| compound | symmetry | case | theory | remark | result |
|---|---|---|---|---|---|
| cleavage of the SiH(NH2)2–NH2 bond in gas-phase SiH(NH2)3 | - | - | CCSD(T)//ωB97X-D3(BJ) | not checked against measurements | bond dissociation energy at 0 K 4.75 eV |
| the gas-phase dissociative ionization e⁻ + SiMe2(NMe2)2 → SiMe2(NMe2) + NMe2⁺ + 2 e⁻ | - | - | r²SCAN-D4//ωB97X-D3(BJ) | not checked against measurements; a ground state's spin is unsure; the ion is taken intact, though it has a lower isomer | thermochemical threshold energy at 0 K 12.33 eV |
| dissociative splitting of N2(ads) to 2 N(ads) over Al-terminated Al3Ta (110) | - | - | RPBE//rev-vdW-DF2 | the reactant is unbound in this method, so this means little | activation barrier from the adsorbed reactant 0.20 eV |
| C4H5NO2(aq) | - | singlet, protonated at amide N; ligand, in any protonation state: succinimidate | ωB97M-V/SMD//B3LYP-D4 with 12 explicit outer waters | - | mean total intrinsic atomic orbital charge on the outer waters -0.09 e |
| CF3 on clean CoSi2(111) with a Si-Co-Si trilayer termination | - | coverage 0.91 × 10¹⁴ cm⁻², molecular state | r²SCAN+rVV10 | at best metastable, as a reacted form is lower in r2SCAN+rVV10 | shortest bond from adsorbate C to surface Si 1.97 Å; largest change in C-F bond length on adsorption 0.031 Å |
| Mg-doped wurtzite ZnO with Mg on 8.33% of cation sites | - | zero external stress, random alloy modelled by one Zn44Mg4O48 SQS | PBEsol | the same calculation in r2SCAN+rVV10 missed its lab check | optical permittivity perpendicular to c 4.87; optical permittivity along c 4.95 |
| surface reaction Mo(CH2CHCH2)* + O* ⟶ Mo(CH2CCH2)* + OH* on the Mo(111) slab | - | - | rev-vdW-DF2 | this method missed its lab check | activation barrier from the separately adsorbed reactants 1.26 eV |
| α-cristobalite SiO2(101) with a single-silanol density of 4.9 nm⁻² | - | band of the Hf-Cl stretch of Cl bonded to Hf (the lower in wavenumber of 2 such; one mode per cell) at the reacting site after the step O-HfCl3* + N2H4 → O-HfCl2(NHNH2)* + HCl (earlier: HfCl4 binds at O-H and loses Cl as HCl), 1.6 nm² surface cell | r²SCAN+rVV10 | the product may have lower forms; less sure, as it couples to atoms that were held | share of the named motion in the band 78 % |
| surface reaction CH3C(O)2CHC(CH3)O* + O* ⟶ CH3C(O)2CHC(CH2)O* + OH* on the Rh(211) slab | - | - | harmonic transition-state theory on r²SCAN+rVV10//rev-vdW-DF2 | the same calculation in rev-vdW-DF2 missed its lab check on barriers; the slab's lower magnetic state isn't used | log10 of the forward rate constant in s⁻¹ (200 °C, per site at unit coverages) 2.1; log10 of the forward rate constant in s⁻¹ (300 °C, per site at unit coverages) 3.9; log10 of the forward rate constant in s⁻¹ (400 °C, per site at unit coverages) 5.1; log10 of the backward rate constant in s⁻¹ (300 °C, per site at unit coverages) -1.7 |
| wurtzite Al0.83Sc0.17N with La on 16.7% of the cation sites | - | stress-free, one quasi-random Al32Sc8La8N48 cell, single domain | r²SCAN+rVV10 | this method missed its lab check | piezoelectric constant d33 13.8 pm/V; piezoelectric constant d31 -5.8 pm/V; piezoelectric constant d15 -8.9 pm/V; piezoelectric constant d33,f of a clamped film (along c) 8.20 pm/V |
| wurtzite InN | - | point defect Sn_{In} | r²SCAN with HSE06 band edges | a further charge may be stable; this method missed its lab check | highest stable charge 1 e; lowest stable charge 0.00 e |
| Si (Fd-3m) with Sb on 0.781% of the Si sites (3.9×10²⁰ cm⁻³) | - | periodic array of neutral dopants, at the undoped r2SCAN lattice, no spin-orbit coupling | HSE06 on r²SCAN geometries | this method missed its lab check | Fermi level above the valence band edge 1.284 eV; optical effective mass of the electrons 0.332 m_e; unscreened plasma energy 1.27 eV |
| fourth intermediate in the aqueous cleavage of the Si-O bond of SiF3-OGe(OH)3 (a cluster model of SiGe's oxide) by HF | - | 3 further explicit waters, etchant at 1 mol/L, associative path; at this point: adduct | B3LYP-D4/C-PCM | - | Si-O distance (bond to the leaving group) 2.058 Å |
| isolated neutral S–Cu diatomic system | - | pair energy minus the sum of the isolated-atom energies, lowest state found | scalar-relativistic LDA | not checked against measurements | interaction energy (0.5 Å apart) 885.8 eV; interaction energy (0.6 Å apart) 500.6 eV; interaction energy (0.7 Å apart) 274.5 eV; interaction energy (0.8 Å apart) 154.5 eV; interaction energy (0.9 Å apart) 90.65 eV; interaction energy (1 Å apart) 55.00 eV |
| Ru2Si | Pnma | - | optB88-vdW//rev-vdW-DF2 | not checked against measurements | harmonic free energy of formation at 200 °C -0.311 eV/atom; harmonic free energy of formation at 300 °C -0.313 eV/atom; harmonic free energy of formation at 400 °C -0.315 eV/atom |
| AlHBr(a) → AlH(a) + Br(a) on Al3Sc(111)-Al/Sc | - | - | rev-vdW-DF2 | this method puts whole depositions too far uphill | reaction energy (each species adsorbed separately) -0.03 eV |
| gas-phase dissociative electron attachment e⁻ + TiCl3(StBu) → TiCl3 + StBu⁻ | - | - | B2GP-PLYP-D3(BJ)//ωB97X-D3(BJ) | not checked against measurements | thermochemical threshold energy at 0 K 1.09 eV |
| bare Ru(0001) surface | - | ordered monolayer of the alcohol C18H38O (R-OH → RO* + ½ H2, R = octadecyl), 3.97 molecules/nm², 1 per cell | optB88-vdW on rev-vdW-DF2 geometries | not checked against measurements; noisy by about 0.05 eV | work function of the uncoated surface 5.32 eV |
| C2H4 adsorbed on Si-terminated NbSi2(10-12) | - | - | detailed balance with unit sticking on rev-vdW-DF2 | this method missed its lab check on binding energies | log10 of the desorption rate constant in s⁻¹ (200 °C) 5.4; log10 of the desorption rate constant in s⁻¹ (300 °C) 7.4; log10 of the desorption rate constant in s⁻¹ (400 °C) 8.8 |
| RuH(PF3)* → Ru(PF3)* + H* step on ruthenium/silicon-terminated CsCl-type RuSi(110) | - | - | harmonic transition-state theory on r²SCAN+rVV10//rev-vdW-DF2 | the same calculation in rev-vdW-DF2 missed its lab check on barriers | log10 of the forward rate constant in s⁻¹ (200 °C) 6.4; log10 of the forward rate constant in s⁻¹ (300 °C) 7.6; log10 of the forward rate constant in s⁻¹ (400 °C) 8.5; log10 of the backward rate constant in s⁻¹ (300 °C, per site at unit coverages) 11.8 |
| gas-phase reaction SiH3(NHiPr) → SiH3 + NHiPr | - | - | a collision-limit estimate on r²SCAN-D4//PBE0-D3(BJ) | not checked against measurements | log10 of an upper bound on the high-pressure rate constant in s⁻¹ (200 °C) -22.0; log10 of an upper bound on the high-pressure rate constant in s⁻¹ (300 °C) -14.9; log10 of an upper bound on the high-pressure rate constant in s⁻¹ (400 °C) -9.9 |
| amorphous In-Ga-Zn-O (In:Ga:Zn = 3:2:1) | - | Ga atom (bonded to 5 O; 3.25 Å from the defect) at an O vacancy holding two H (charge +2; as one H on metal and a hydroxyl; the missing O was bonded to 2 In, 1 Ga and 1 Zn; nearest metals Ga at 1.9 Å, Zn at 2.4 Å, In at 2.7 Å, In at 3.0 Å and In at 3.7 Å) | LAK on r²SCAN geometries | such values missed their lab check; a learned potential made the glass | quadrupole coupling C_Q of ⁷¹Ga 4.5 MHz |
| O interstitial in amorphous Ga-Zn-O (Ga:Zn = 1:2) | - | peroxide-type site, coordination in charge state 0: O_a (Ga 1.89 Å, Zn 1.98 Å), O_b (Zn 1.96 Å, Zn 1.98 Å), Fermi level: CBM, reference: ½O2 | r2SCAN | a learned potential made the glass; not checked against measurements, and a related check on crystals missed; one site in one model | formation energy (charge 0) 0.60 eV; formation energy (charge -2) -1.69 eV |
| Sn2Cu2La | P4/nmm | structure optimized with r2SCAN | r²SCAN+SOC + Boltzmann transport with a constant mean free path | the same calculation in r2SCAN missed its lab check | apparent carrier density from the size of the mean Hall coefficient at 295 K 1.49 ×10²² cm⁻³; Hall mobility at 295 K per nm of mean free path 2.33 cm²/(V s) |
| paratellurite (TeO2) | - | point defect B_{Te}, Δμ_i = 0 for all elements, relative to the elemental phases | r²SCAN with HSE06 band edges | not checked against measurements | formation energy with Fermi level in mid gap -2.55 eV; most stable charge with Fermi level in mid gap -1 e |
| Σ51 (117)[1-10] symmetric tilt grain boundary in bcc W | - | - | PBEsol | not checked against measurements | work of separation 5.86 J/m² |
| ZrO2 + 18.8 at.% Sb (cation basis), orthorhombic Pbca, antipolar, with 4.69% of O sites empty to balance the dopant charge | - | zero external stress, random alloy modelled by one Zr26Sb6O61 SQS | LDA | not checked against measurements; a more distorted form of the stress-free antipolar phase is lower | calculated band gap (counting any defect levels) 1.73 eV |
| anatase (TiO2) | - | point defect Bi_{Ti} | DD-RSH-CAM | this method missed its lab check | highest stable charge 1 e; lowest stable charge -1 e |
| MoSi2 | I4/mmm | slip by [100] on (001), between atomic planes 1.33 Å apart | RPBE on r²SCAN geometries | not checked against measurements | unstable stacking fault energy (relaxed only along the normal) 2852 mJ/m² |
| reaction SiCl* → Cl* + Si* on Ni/Si-terminated NiSi(010) (axes b < a < c) | - | - | RPBE//rev-vdW-DF2 | the saddle is mainly another motion than the bond's breaking | activation barrier from the adsorbed reactant 0.63 eV |
| gas-phase addition pathway from WO2Cl2 + H2O to WO(OH)2Cl2 | - | - | ωB97X-D3(BJ) | - | H-O distance (broken bond, in the product) 4.17 Å; H-O Mayer bond order (broken bond, in the product) 0.00; W-O distance (new bond in the product) 1.87 Å; W-O Mayer bond order (new bond in the product) 1.20; H-O distance (new bond in the product) 0.96 Å; H-O Mayer bond order (new bond in the product) 0.93 |
| ZrB2 | P6/mmm | point defect Al_{Zr}, Δμ_i ≤ 0 and vacancy E_f ≥ 0 as the only bounds on the rich limits, no limits from other compounds | r2SCAN | not checked against measurements; may not be converged with the cell's size | solution energy (Zr-rich, Al from bulk Al) 3.61 eV; solution energy (B-rich, Al from bulk Al) 0.42 eV |